First-principles data

[DFT (r2SCAN)] Sr3Cr2O8 (space group C2), (100) surface, 12.9 Å film: workfunction = 3.34 eV
[DD-PBE0] MnCsCl3 (space group R3m, #160), Cu_Mn defect (site 2 of 3), 1 in 6: calculated maximum gap around the Fermi energy = 4.088 eV, calculated HOMO-LUMO gap = 0.000 eV, net μ_spin per cell = 5.999 μ_B, maximum local spin moment = 4.546 μ_B
[DFT-PBEsol] Ga5Co4Mn(110) surface (space group P4/mmm, #123), 7.9 Å film: density of states within about 0.2 eV of the Fermi energy = 0.810 states/eV per atom, spin polarisation near the Fermi level = -3.51 %, maximum local spin moment = 3.114 μ_B
[DFT-PBEsol] LiH3Si2O6 (space group Fdd2, #43): Debye temperature from elastic wave velocities = 540.7 K
[mBEEF] V2Al3 (space group P4/m), In substituting for Al (next to 6 Al and 6 V), 1 in 18: density of states within about 0.4 eV of the Fermi energy = 0.651 states/eV per atom
[DFT-PBEsol] Al2CuAgTe4(100) surface (space group I-42m, #121), 6.1 Å film: electron affinity (EA) = 4.46 eV
[optB88-vdW] SrRhGeSi2 (space group I4mm): density of states within about 0.4 eV of the Fermi energy = 0.379 states/eV per atom
[DFT (LDA)] BaCaRh2Ge2 (space group P4mm), neutral Rh vacancy, 24-atom cell: density of states within about 0.4 eV of the Fermi energy = 0.615 states/eV per atom